First-principles data

Task: estimate the r2SCAN+rVV10 result for CsMg3ZnPAs2 (Pmm2, #25).
Answer: electron effective mass 0.29 electron masses

Q: What does DFT-PBEsol give for BaZnO2 (P3121, #152) (under uniaxial strain of -1% in the [0001] direction)?
A: The electron effective mass is 0.37 electron masses.

Task: estimate the SCAN result for LiAlTiSe4 (I-4).
Answer: electron effective mass 1.01 electron masses

Task: estimate the DFT-PBEsol result for HfSiGe2O8 (C2/m).
Answer: electron effective mass 0.34 electron masses

Q: What does rev-vdW-DF2 give for AuS2I (C2221)?
A: The electron effective mass is 0.58 electron masses.

Task: estimate the DFT (LDA) result for CsRb3Pd2H8 (P-4, #81) (external pressure of 2 GPa).
Answer: electron effective mass 1.02 electron masses

Q: What does rVV10 give for MnAt2 (C2/m, #12) (remark: doubtful)?
A: The electron effective mass is 1.25 electron masses.

Task: estimate the DFT (r2SCAN) result for CuC2N3 (Pnma, #62) (remark: doubtful).
Answer: electron effective mass 0.62 electron masses

Q: What does DFT (r2SCAN) give for LaLuO3 (Pnma)?
A: The electron effective mass is 2.16 electron masses.

Q: What does DFT (r2SCAN) give for BaNiF6 (R-3m, #166) (+3% biaxial strain parallel to (0001)) (remark: doubtful)?
A: The electron effective mass is 2.33 electron masses.

Q: What does MS2 give for palmierite-type Ba3Nb2O8 (R-3m, #166) (remark: doubtful)?
A: The electron effective mass is 1.37 electron masses.

Task: estimate the r2SCAN+D3(BJ) result for C14H24Ge2 (C2/m, #12) (remark: doubtful).
Answer: electron effective mass 2.28 electron masses

Task: estimate the HSE06+D3(BJ) result for C4H11NO2Te (Pmn21, #31).
Answer: electron effective mass 0.93 electron masses

Q: What does SCAN+rVV10 give for ordered Sn0.5Si0.5O2 (P312, #149) (biaxially strained by +3% in the (0001) plane, cell otherwise fixed)?
A: The electron effective mass is 0.66 electron masses.

Q: What does DFT (LDA) give for CI5NS2 (P-1, #2) (remark: doubtful)?
A: The electron effective mass is 3.61 electron masses.

Task: estimate the DFT-PBEsol result for Pb6STe5 (C2/m) (-2% biaxial strain in the (010) plane) (remark: doubtful: the gap is so narrow that the bands may be inverted).
Answer: electron effective mass 0.11 electron masses

Q: What does r2SCAN+D3(BJ) give for LiYO2 (P4/nmm, #129) (fixed LiBiO2 cell)?
A: The electron effective mass is 0.61 electron masses.

Q: What does DFT-PBEsol give for Sc2VPO8 (I-4m2, #119)?
A: The electron effective mass is 1.56 electron masses.

Task: estimate the hybrid DFT (HSE06) result for Rb3TaTe4 (I-43m, #217) (+1.2% biaxial strain parallel to (001)).
Answer: electron effective mass 0.81 electron masses

Task: estimate the mBJ result for SnSi2O6 (C222, #21) (+2.4% biaxial strain parallel to (001)).
Answer: electron effective mass 0.83 electron masses

Task: estimate the WC result for NaLiZnS2 (P3m1, #156) (+0.75% biaxial strain parallel to (0001)).
Answer: electron effective mass 0.20 electron masses

Task: estimate the r2SCAN-L result for Li3NbO4 (I-42m, #121) (fixed Li3VO4 cell) (remark: doubtful).
Answer: electron effective mass 3.34 electron masses

Task: estimate the r2SCAN+D3(BJ) result for C20H16Br2 (P-1, #2) (-1.6% biaxial strain parallel to (001)).
Answer: electron effective mass 1.42 electron masses

Q: What does DFT (LDA) give for BeAg2GeO4 (I-4)?
A: The electron effective mass is 0.29 electron masses.